First-principles data

At the r2SCAN meta-GGA level, Y2AsSe in #166 shows a plasma frequency of 4.67 eV, a rms Fermi velocity of 7.63 ×10⁵ m/s, a resistivity times mean free path of 18.1 ×10⁻¹⁶ Ω m², a lowest plasma frequency of 4.47 eV, a highest plasma frequency of 4.76 eV and a resistivity times mean free path along best axis of 17.7 ×10⁻¹⁶ Ω m².
According to r2SCAN meta-GGA, CrY6Si2S14 in #1 has an elastic constant (C44) of 38.4 GPa, an elastic constant (C55) of 44.3 GPa, an elastic constant (C66) of 43.3 GPa, an elastic constant (C14) of -0.8 GPa, an elastic constant (C15) of -1.1 GPa and an elastic constant (C16) of -0.9 GPa.